At the LAK level, La on Hf's site in a stack of amorphous HfO2 between TiN(001) electrodes (2.5 Å from the electrode's outer plane at interface 1, at a site bonded to 1 N + 5 O, 8.6×10¹³ per cm²) (remark: one site in one model; includes a wider rearrangement of the stack; not checked against measurements) shows a defect formation energy at the Fermi energy of the electrode relative to double-hcp lanthanum and hcp hafnium of -0.32 eV.
At the rev-vdW-DF2 with HSE06 band edges level, interstitial Li in tetragonal PbTiO3 in P4mm (with the pure elements as reservoirs) (remark: a lower state may be missing; not checked against measurements) shows a defect formation energy at mid-gap of -1.11 eV and a stable charge state q at midgap EF of 1 e.
At the RPBE level, Mg substituting for Rh at the Σ3 (112)[1-10] symmetric tilt grain boundary in CsCl-type RhAl (one solute atom per 0.87 nm²) (remark: not checked against measurements) shows a segregation energy at the most stable site, relative to a substitutional site in bulk RhAl (negative = favorable segregation) of -1.03 eV.
At the PBEsol on HSE06 geometries level, a C-on-Si antisite defect next to a substitutional Cl impurity at the C site in 4H-carborundum (polytype: 4H, defect charge: +2, total spin: 1/2, Si site: hexagonal, C site: quasi-cubic, approx. defect point group: Cs) shows a combined contribution of all carbon atoms to the net spin magnetisation of 0.65 electrons, a combined contribution of all chlorine atoms to the net spin magnetisation of 0.02 electrons and a combined contribution of all silicon atoms to the net spin magnetisation of 0.33 electrons.
According to DD-r²SCAN, Ti on Si's site next to interstitial H in β-Si3N4 in P63/m (net spin 0 μB at charge +1 and 1 μB at charge 0, in a metastable form at charge 0) (remark: such values missed their lab check) has a PL FWHM (0 K, electron capture, initial charge +1) of 0.62 eV and an emission linewidth at 0 K for hole capture by the 0 charge state of 0.62 eV.
According to binary-encounter-Bethe (BEB) theory on G0W0 levels//ωB97X-D3(BJ), gaseous MgH(NEtMe) (name: (ethylmethylamido)hydridomagnesium) (remark: this method missed its lab check) has a maximum total ionisation cross section by electron impact of 15.2 Å².
According to r²SCAN+rVV10, the reaction Si-O + HBr → Si-Br + H-O of one molecule with one Si-O bond in a-SiO_x with x = 1.75 (simulation cell: Si40O70) (one typical scissile bond of 1.63 Å in the bare host, first coordination shell of the Si to be attacked: 4 O, of the leaving O: 2 Si subtending 137°) (remark: the glass is a bond-switching model) has a Bader effective charge of the Si being attacked of 3.26 e and a Bader charge q(O) of the leaving atom of -1.63 e.
At the LAK on r²SCAN geometries level, a Ga atom (with a share of the trapped electrons; neighbours O at 1.89, 1.94 and 1.95 Å; nearest metal In at 2.62 Å; 2.57 Å from the defect) at interstitial H (charge -1; as a hydroxyl; nearest metals In at 2.5 Å, Ga at 2.6 Å, Ga at 2.6 Å, In at 3.0 Å and Ga at 3.2 Å) in amorphous In-Ga-O with In:Ga = 1:5 (remark: such values missed their lab check; a learned potential made the glass; metals trap two of the electrons, and in HSE06 such forms are almost never as stable as charge +1) shows a quadrupole interaction constant C_Q of the ⁷¹Ga nucleus of -18.5 MHz and a quadrupolar asymmetry of 0.49.
According to DFT (r2SCAN), an O atom (bonded to 1 In and 4 Zn; 2.98 Å from the defect) at an O vacancy with one H 2.6 Å away (charge -1; as H on metal; the missing O was bonded to 3 In and 1 Zn; the metals nearest to the vacant site are In at 1.8 Å, Zn at 2.3 Å, In at 2.3 Å, In at 2.6 Å and Zn at 2.8 Å) in amorphous In-Ga-Zn-O (In:Ga:Zn = 2:1:3) (remark: not checked against measurements; a learned potential made the glass; it may ionize in a larger cell; metals trap two of the electrons, and in HSE06 such forms are almost never as stable as charge +1; without the cell's charged background, about 0.2 eV higher per unit of positive charge; with the core hole its sign may differ) has an O 1s BE shift (initial state only) vs. mean O BE of the defect-free film of -0.16 eV and an O 1s binding energy shift in the initial-state approximation, relative to the same atom without the defect of -0.34 eV.
At the HSE06 on r²SCAN geometries level, cubic SrTiO3 (Pm-3m) with Ta on 12.5% of the Ti sites (2.1×10²¹ cm⁻³) (periodic array of neutral dopants, at the undoped r2SCAN lattice, no spin-orbit coupling) (remark: not checked against measurements; forms that distort the whole host were lower) shows an average position of the lowest majority-spin Ta d state in the conduction band above E_VBM of 6.35 eV, a lower band edge of the lowest majority-channel Ta d resonance in the conduction band with respect to the VBM of 6.33 eV, an upper band edge of the lowest majority-channel Ta d state in the conduction band relative to the VBM of 6.36 eV, an occupied fraction of the lowest Ta d-derived majority-spin level inside the conduction band of 0.0 % and a share on Ta of the lowest majority-spin Ta d level in the conduction band of 54 %.
According to HSE06 on r²SCAN geometries, an O atom (bonded to 1 In and 2 Ga; to 2 Ga and 1 Zn without the defect; 2.61 Å from the defect) at an O vacancy holding two H (charge 0; as two H on metals; the missing O was bonded to 2 In, 1 Ga and 1 Zn; nearest metals In at 2.0 Å, Ga at 2.3 Å, Zn at 2.6 Å, In at 2.6 Å and Zn at 3.5 Å) in a-InGaZnO4 (low density, 4.75 g/cc) (remark: such values missed their lab check; a learned potential made the glass; includes a lasting rearrangement of the glass) has a ¹⁷O quadrupole coupling constant (C_Q) of 5.33 MHz.
At the HSE06 on r²SCAN+rVV10 geometries level, a free-standing (010) film of 2 cation layers cut from polar orthorhombic (Pca21) ZrO2 (polar axis c, bare) (remark: this method missed its lab check; it may have no barrier to the lower form; only metastable; the k-mesh can miss a band edge) shows an ionization energy from the bulk VBM averaged over both surfaces of 7.94 eV.
At the LDA on r²SCAN+rVV10 geometries level, a free-standing (100) film of 6 cation layers cut from polar orthorhombic (Pca21) HfO2 (polar axis c, 1×2 cell, bare, doped with 1 Si for Hf per 51 Å² cell, dopants in the middle layers) (remark: not checked against measurements; includes the doped film's leaving its phase) shows an energy to dissolve Si, consuming low cristobalite and producing monoclinic HfO2 of 0.039 eV per Si.
According to r²SCAN-D4/SMD//B3LYP-D4 with no outer waters and a literature proton hydration energy, the aqueous half-reaction [WOF4(OH)]⁻ + e⁻ ⇌ [WOF4(OH)]²⁻ (remark: the same calculation in ωB97M-V/SMD missed its lab check; the method's mean absolute error on like measurements is 0.26 V) has an E⁰ vs. standard hydrogen electrode of -1.05 V.
At the DD-PBE0 on HSE06 geometries level, a substitutional In impurity at the Ga site next to an O vacancy in monoclinic gallium sesquioxide (charge +1, spin 1/2, on the Ga site with 4 O at a mean 1.84 Å and the O site with 3 Ga at a mean 1.91 Å, about Cs symmetry, nucleus: In with 3 O at 2.05 to 2.07 Å, part of the defect and with the most spin) (remark: this charge is never the stable one; the isotropic part lacks core polarization) shows an isotropic part of the ¹¹⁵In hyperfine interaction of 4574 MHz and a ¹¹⁵In dipolar hyperfine coupling T (A∥ = A_iso + 2T) of 121 MHz.
According to r²SCAN molecular dynamics, the recoil ejection of TiO from the surface of surface obtained by adding 8.4 O atoms per nm² to the bare (100) face of TiN (outward-normal kick to the whole TiO group incl. shared ligands, 5 Ti-N and 1 O-Ti bonds to the surface, Ti 1.80 Å below the highest atom, 0.71 nm² cell, 0 K, one trajectory, 13.85 eV recoil) has a normal kinetic energy of TiO at 8.37 fs of 12.25 eV, a normal kinetic energy of TiO at 17.6 fs of 9.11 eV, a normal kinetic energy of TiO at 28.06 fs of 6.53 eV, a normal kinetic energy of TiO at 39.82 fs of 5.00 eV, a normal kinetic energy of TiO at 52.42 fs of 4.06 eV and a normal kinetic energy of TiO at 67.57 fs of 3.46 eV.